The reaction TiCl3* → TiCl2* + Cl* (further dissociation; following TiCl4 → TiCl3* + Cl*; the grafted Ti is bonded to three Rh of the surface) on bare Rh(111) (0.99 nm² cell) was studied in RPBE//r2SCAN+rVV10 (remark: not checked against measurements; its electronic state is in doubt; r2SCAN+rVV10's magnetism here may be an artefact), where its reaction energy equals 0.47 eV and its reaction energy (to the product, at the best site found) equals 0.21 eV.

Within B2GP-PLYP-D3(BJ)//ωB97X-D3(BJ), the gas-phase dissociative ionization e⁻ + MgH(iPr) → MgH + iPr⁺ + 2 e⁻ (remark: not checked against measurements) is found to have a thermochemical threshold energy at 0 K of 9.46 eV.

the CH2C(C)O adsorbate on Mo(321) was studied in optB88-vdW//rev-vdW-DF2 (remark: the same calculation in rev-vdW-DF2 missed its lab check), where its formation energy (against CH4(g), H2O(g) and H2(g)) equals 1.69 eV.

gaseous MoBr(CO)3⁻ (singlet, anion of: bromotricarbonylmolybdenum) was studied in ωB97X-D3(BJ), where its Hirshfeld charge on the Mo atom equals 0.25 e, its Hirshfeld charge on the Br atom equals -0.40 e and its Hirshfeld charge on each carbonyl ligand equals -0.28 e.

Within DFT-HSE06, a pair made of H in an interstitial position and H in an interstitial position (H_i–H_i) in baddeleyite (zirconium dioxide) (charge +1, spin 1/2, about C1 symmetry, nucleus: O with 4 Zr at 2.14 to 2.29 Å, 2.14 Å from the atom with the most spin) (remark: this charge is never the stable one) is found to have a principal ¹⁷O hyperfine value (smallest in size) of 6.44 MHz, a principal ¹⁷O hyperfine value (middle in size) of 8.87 MHz, a principal ¹⁷O hyperfine value (largest in size) of -11.5 MHz and a core-polarization part of the isotropic ¹⁷O hyperfine coupling of 3.01 MHz.

the gas-phase reaction e + GaOI → GaO + I⁺ + 2e was studied in B2GP-PLYP-D3(BJ)//ωB97X-D3(BJ) (remark: not checked against measurements), where its thermochemical threshold energy at 0 K equals 13.10 eV.

Within DFT-HSE06, H in an interstitial position (H_i) in zinc-blende aluminum arsenide [#216] (lowest-energy structure on the migration pathway) (remark: not checked against measurements) is found to have a lowest principal value of the elastic dipole (positive if it expands the crystal) (charge -1, Fermi level at the valence band top) of -2.1 eV, a middle principal value of the elastic dipole (positive if it expands the crystal) (charge -1, Fermi level at the valence band top) of 0.7 eV and a highest principal value of the elastic dipole (positive if it expands the crystal) (charge -1, Fermi level at the valence band top) of 1.7 eV.

LuNiGa [#62] (structure optimized with r2SCAN, axes chosen so that c > a > b) was studied in DFT-r2SCAN, where its product ρλ of resistivity and mean free path (constant mean free path, along a) equals 13.0 ×10⁻¹⁶ Ω m², its product ρλ of resistivity and mean free path (constant mean free path, along b) equals 11.3 ×10⁻¹⁶ Ω m², its product ρλ of resistivity and mean free path (constant mean free path, along c) equals 24.5 ×10⁻¹⁶ Ω m² and its product ρλ of resistivity and mean free path (constant mean free path, from the conductivity's mean over directions) equals 14.5 ×10⁻¹⁶ Ω m².